| compound | case | method | remark | isotropic ⁶⁹Ga hyperfine coupling [MHz] | principal ⁶⁹Ga hyperfine value (smallest in size) [MHz] | principal ⁶⁹Ga hyperfine value (middle in size) [MHz] | principal ⁶⁹Ga hyperfine value (largest in size) [MHz] |
|---|---|---|---|---|---|---|---|
| melt-quenched amorphous InGaZnO$_4$ (quench rate 270 K/ps) | Ga atom (neighbours O at 1.84, 1.86, 1.87 and 1.97 Å; nearest metal Zn at 2.90 Å; 1.86 Å from the defect) at an O vacancy (charge +1; the missing O was bonded to 2 In, 1 Ga and 1 Zn; nearest metals Ga at 1.9 Å, Zn at 2.0 Å, In at 2.2 Å, In at 2.3 Å and In at 3.7 Å) | r²SCAN | not checked against measurements; a learned potential made the glass; it may ionize in a larger cell; this method's Ga and In couplings were 30 to 70% too small in two measured radicals; the isotropic part lacks core polarization; this form is never the stable one in HSE06 | 232 | 224 | 224 | 249 |
| glassy Ga$_2$O$_3$ | Ga atom (neighbours O at 1.81, 1.85, 1.85 and 1.87 Å; nearest metal Ga at 2.90 Å; 4.75 Å from the defect) at an O vacancy holding one H (charge 0; as H on metal; the missing O was bonded to 3 Ga; nearest metals Ga at 1.7 Å, Ga at 1.8 Å, Ga at 2.1 Å, Ga at 3.4 Å and Ga at 3.4 Å) | r²SCAN | not checked against measurements; a learned potential made the glass; this method's Ga and In couplings were 30 to 70% too small in two measured radicals; the isotropic part lacks core polarization; this form is never the stable one in HSE06 | 39.7 | 37.6 | 37.7 | 43.7 |
| amorphous Ga-Zn oxide (Ga:Zn = 5:1) | Ga atom (neighbours O at 1.82, 1.87 and 1.89 Å; nearest metal Ga at 2.83 Å; 1.71 Å from the defect) with the most spin in its sphere at an O vacancy (charge +1; the missing O was bonded to 3 Ga and 1 Zn; nearest metals Ga at 1.7 Å, Ga at 2.1 Å, Ga at 2.1 Å, Zn at 2.7 Å and Ga at 3.5 Å) | HSE06 on r2SCAN geometries | not checked against measurements; a learned potential made the glass; this method's Ga and In couplings were 30 to 70% too small in two measured radicals; the isotropic part lacks core polarization; this form is never the stable one in HSE06 | 1595 | 1524 | 1525 | 1735 |